{"formula": "orthorhombic Ga3In5P6Sb2", "sg": "Fmm2", "case": "neutral indium monovacancy (next to 4 P), pure-element reservoirs, 32-atom supercell", "xc": "DFT (PBEsol)", "remark": "doubtful", "ΔE_f [eV]": 3.57}